Computed values

B2 Fe6 Ga1 (space group Immm), double counting: fixed, kelvin: 600
functional: r2SCAN+DMFT at 600 K with a fixed double counting, paramagnetic
gap in the paramagnetic DMFT spectral function: 0.0 eV

Heusler Co<sub>2</sub>ZrSn, double counting: fixed, kelvin: 600
functional: r2SCAN+DMFT at 600 K with a fixed double counting, paramagnetic
gap in the paramagnetic DMFT spectral function: 0.0 eV

Ga3 Mg2 Mn1 (space group Cmcm), double counting: following, kelvin: 600
functional: r2SCAN+DMFT at 600 K, paramagnetic
gap in the paramagnetic DMFT spectral function: 0.0 eV
largest long-lived local moment of the paramagnet along a single axis from dynamical mean-field theory: 2.43 Bohr magnetons
largest instantaneous local magnetic moment along one axis from DMFT: 2.96 Bohr magnetons

Ge6 Hf1 Mn6 (space group P6/mmm), double counting: fixed, kelvin: 600
functional: r2SCAN+DMFT at 600 K with a fixed double counting, paramagnetic
gap in the paramagnetic DMFT spectral function: 0.0 eV